Computed values

Cs3BiBr6 (Fm-3m) by HSE06 -> calculated band gap 4.3 eV
silicon(IV) sulfide (SiS2) (C2/m, no. 12) by SOGGA (remark: doubtful) -> electron effective mass 0.67 m_e
Fe2Ni9As (P4/mmm, no. 123) by LDA -> magnetic moment 0.8 μB/atom
cubic barium metatitanate (Pm-3m, no. 221) by r2SCAN -> shear modulus (Hill average) 118.7 GPa, Young's modulus (Hill average) 292.1 GPa, elastic constant C11 315.5 GPa, elastic constant C12 113.0 GPa, elastic constant C44 132.0 GPa [measured: Young's modulus 120 GPa (cubic, ceramic, above Tc), C11 214 GPa (cubic), C12 140 GPa (cubic), C44 119 GPa (cubic); BaTiO3 (tetragonal, P4mm): shear modulus 67 GPa (polycrystal, 293 K)]
HgInPb (C2/m, no. 12) by PBEsol -> density 10.65 g/cm³, mean distance to the nearest neighbour 3.071 Å, lattice constant a 6.525 Å, lattice constant b 6.169 Å, lattice constant c 8.253 Å, β of the conventional cell 101.3 °
Zr2IrRu3 (R-3m, no. 166), +0.75% biaxial strain in the (0001) plane by PBEsol -> volume 16 Å³/atom
Nb3W6Ta2Mo (Immm, no. 71), at 1.5 GPa by r2SCAN -> longest distance from Nb to its first shell of neighbours 3.233 Å, change in volume -0.568 %
ZrW2AlC2 (P63/mmc, no. 194) by sX-LDA (remark: doubtful: the average over energy may be far from the value at the Fermi level itself, and can even change the other way) -> density of states within about 0.4 eV of the Fermi level 0.382 states/eV per atom